First-principles data

| formula | case | functional | remark | result |
|---|---|---|---|---|
| monolayer MoS2 containing Cl_S substitutional defects at 1.4 nm⁻² | recoil ejection of MoCl from the surface, outward kick normal to the surface on all of MoCl including shared ligands, 5 Mo-S and 2 Cl-Mo bonds to the surface, Mo 1.77 Å below the highest atom, A = 1.40 nm², T = 0 K | RPBE on r2SCAN geometries | not checked against measurements | frozen-fragment dissociation energy for loss of neutral MoCl 9.71 eV |
| Si(100)-(2×1), with one OH and one H on each dimer, and every OH on the same side of the row, then modified (OH replaced by Cl: 0.8 per nm²) | recoil ejection of SiCl from the surface, kick along the outward normal to the group SiCl as a whole, which has 3 Si-Si bonds to the surface and whose Si lies 2.10 Å below the highest atom, 1.18 nm² cell at 0 K | RPBE on r2SCAN geometries | the same calculation in r2SCAN missed its lab check on differences between elements' cohesive energies | frozen-fragment dissociation energy for loss of neutral SiCl 5.61 eV |
| chlorinated monoclinic HfO2(-111) with 2.3 terminal and 6.9 bridging Cl per nm² | recoil ejection of HfCl from the surface, outward-normal kick to the whole HfCl group, 5 Hf-O and 1 Hf-Cl bonds to the surface, Hf 2.30 Å below the highest atom, 1.31 nm² cell, 0 K | r2SCAN+rVV10 on r2SCAN geometries | not checked against measurements | frozen-fragment dissociation energy for loss of neutral HfCl 19.95 eV |
| bare buckled-dimer Ge(100)-p(2×2) + Cl (4.7 nm⁻²) | recoil ejection of Cl from the surface, T = 0 K, cell area A = 1.28 nm², outward recoil ⊥ surface, outermost Cl bound to 1 surface Ge | r2SCAN+rVV10 on r2SCAN geometries | the same calculation in r2SCAN missed its lab check on differences between elements' cohesive energies | single-point removal energy of neutral Cl with no geometry optimization 3.65 eV |
| rearranged form of fluorinated β-Ga2O3(010), with terminal F and bridging F | recoil ejection of O from the surface, recoil of an O lying 1.75 Å below the topmost atom (3 O-Ga bonds to the surface) at 50° to the outward normal, random open azimuth, 1.37 nm² supercell at 0 K | HSE06 on r2SCAN geometries | not checked against measurements | single-point removal energy of neutral O with no geometry optimization 7.76 eV |